Formula, Space group, Functional, Remark, Result, experiment
AcBi₂NiReO₉, "P2₁, no. 4", r2SCAN+U, -, ΔH_f -2.0 eV/atom, -
YNiGa, "P-62m, no. 189", r2SCAN meta-GGA, -, volume per atom 18 Å^3/atom, -
MnNbI₆, "P312, no. 149", r2SCAN+U+rVV10, -, maximum local magnetic moment 4.60 μB; spontaneous magnetization 0.24 T; energy of the lowest non-ferromagnetic order relative to the ferromagnetic state 5 meV per magnetic atom, -
K₂PtAs₂, "Cmcm, no. 63", optB86b-vdW, -, net spin moment 0.0 μ_B/atom, -
AuVF₇, "C2/m, no. 12", r2SCAN+U, -, ΔH_f -2.1 eV/atom, -
Mn₂CuGe, "P4/mmm, no. 123", r2SCAN meta-GGA, -, formation energy with respect to competing phases 48 meV per atom; D(E_F) 0.57 per eV per atom, -
cubic BaF₂, -, r2SCAN meta-GGA, -, electronic contribution to the dielectric constant from r2SCAN 2.27, electronic permittivity = 2.18
TmWO₄Cl, "P-1, no. 2", HSE06 hybrid DFT, 4f moments left out, net spin moment 0.0 μ_B/atom, -